{"compound": "gaseous FeOBr⁻", "system": "quintet, anion of: bromooxoiron", "method": "ωB97X-D3(BJ)", "harmonic frequency 1 of 4 (lowest to highest) [cm⁻¹]": 118, "harmonic frequency 2 of 4 (lowest to highest) [cm⁻¹]": 120, "harmonic frequency 3 of 4 (lowest to highest) [cm⁻¹]": 237, "harmonic frequency 4 of 4 (lowest to highest) [cm⁻¹]": 873}
{"compound": "tetragonal P42/nmc Hf₀.₅Zr₀.₅O₂ with La substituting 6.25% of the cation sites and charge-compensating vacancies on 1.56% of the O sites", "system": "film constrained in plane to the (001) net of the polar phase, biaxially strained by -3%, own lowest-energy orientation, alloy modeled by one Hf₁₅Zr₁₅La₂O₆₃ SQS", "method": "r2SCAN+rVV10", "remark": "the tetragonal cell is distorted, and is tetragonal only on average", "volume per cation site [Å³]": 33.25, "average biaxial film stress σf (compressive negative) [GPa]": -9.7}
{"compound": "amorphous InGaZnO4 of low density (4.75 g/cm³)", "system": "O atom (bonded to 2 In and 2 Ga at 1.88 to 2.27 Å), defect-free, quenched sample 3", "method": "r2SCAN", "remark": "such values missed their lab check; a learned potential made the glass", "NQCC C_Q for ¹⁷O [MHz]": 2.54, "asymmetry parameter η of the electric field gradient tensor": 0.64}
{"compound": "bare Cu(111) slab", "system": "Br atom (in Br3Si; bonded to Si, and to Cu of the surface; one of 2 alike) of reacted SiBr4 (split into Br3Si (on Cu) and Br (on Cu)), surface coverage 1.14 nm⁻²", "method": "r2SCAN ΔSCF on r2SCAN+rVV10 geometries", "remark": "its lab check passed, but had no case like this; other products may be lower", "Br 3d5/2 BE (vs. EF, one-point calibration to experiment) [eV]": 69.05}
{"compound": "amorphous In-Ga-Zn oxide (In:Ga:Zn = 2:3:1)", "system": "O atom (neighbours Zn at 1.92 Å (which has 4 O), Ga at 2.12 Å (4 O), In at 2.15 Å (6 O), In at 2.25 Å (6 O); 2.8 Å from the defect) at an O vacancy (charge +1; the missing O was bonded to 1 In and 2 Ga; nearest metals Ga at 1.9 Å, In at 2.6 Å, Ga at 2.8 Å, In at 3.2 Å and Ga at 3.5 Å)", "method": "HSE06 on r2SCAN geometries", "remark": "a learned potential made the glass; it may ionize in a larger cell; this form is never the stable one in HSE06", "s-like net spin within the atom's PAW radius [electrons]": 0.010, "p component of the local spin magnetization in the PAW sphere [electrons]": 0.022}
{"compound": "diamond cubic Si", "space_group": "Fd-3m", "system": "interstitial Hf, charge +2, spin 1, about C3v symmetry", "method": "HSE06", "remark": "the ground state is unsure", "total net spin on hafnium atoms [electrons]": 0.60, "total net spin on silicon atoms [electrons]": 1.40}
{"compound": "polar orthorhombic (Pca21) ZrO2 with Al on 3.12% of the cation sites and Ta on 3.12% of the cation sites", "system": "stress-free, one quasi-random Zr30AlTaO64 cell", "method": "HSE06", "mean static dielectric constant at fixed strain": 25.5, "ε11^S (static, a = long axis)": 20.9, "clamped static relative permittivity along b": 27.7, "ε33^S (static, polar axis c)": 27.9}
{"compound": "HZO", "space_group": "Pc", "system": "Hf-site Ti (Ti_Hf), polar orthorhombic phase, Hf and Zr in alternate (001) planes, charge +1, spin 1/2, about C1 symmetry, nucleus: Ti with 7 O at 1.89 to 2.30 Å, part of the defect, 2.14 Å from the atom with the most spin", "method": "DD-PBE0 on HSE06 geometries", "remark": "transition-metal guests' couplings missed their lab check; a lower, rearranged state exists; much of the isotropic part may be the PAW potential's error; the orbital term is left out, and may be large", "⁴⁷Ti isotropic hyperfine coupling constant [MHz]": 3.27}